Calculated properties

formula & space group & theory & result & measured \\
\hline
tetragonal zinc gallium sulfide ZnGa₂S₄ & P4̄2m, no. 111 & r2SCAN meta-GGA & crystallographic density Dx 3.81 g/cm^3; E_hull (compound itself excluded from the hull) 9 meV/atom; cohesive energy (E_coh) 3.57 eV per atom & ZnGa2S4 (phase not stated): density = 3.8 g/cm³ (structure assignment uncertain) \\
TlAsO2 & Cc & HSE06 hybrid DFT & calculated direct gap Eg^dir 3.72 eV; calculated band gap with SOC 3.22 eV & - \\
orthorhombic TiAs₄O₁₂ & Pbcn, no. 60 & r2SCAN meta-GGA & formation enthalpy -1.54 eV per atom & - \\
Hf4TaOs5 & P4/mmm & r2SCAN meta-GGA & bulk modulus B0 248 GPa & - \\